compound, symmetry, system, method, result
cubic ordered Cd0.75Hg0.25O, Pm-3m, -, HSE06, frequency of the lowest Γ-point optical mode (negative values denote imaginary frequencies) 80.38 cm^-1
tetragonal WPd3Cu2, P4/mmm, -, PBEsol, frequency of the lowest Γ-point optical mode (negative values denote imaginary frequencies) 82.62 cm^-1; 300 K lattice-scattering resistivity in the basal plane 13.05 micro-ohm cm; phonon-limited electrical resistivity ρc at 300 K 13.72 micro-ohm cm; λep 0.328; average distance an electron travels between collisions at 300 K 8.979 nm
trigonal SrV2PdSe8, P-3, -, LDA+U, frequency of the lowest Γ-point optical mode (negative values denote imaginary frequencies) 33.01 cm^-1
monoclinic Ba4Pb2BiAsSb2, Pm, in the Ba4Hg2BiAsSb2 lattice, PET-MAD-S 1.6 (machine-learned potential), frequency of the lowest Γ-point optical mode (negative values denote imaginary frequencies) 28.48 cm^-1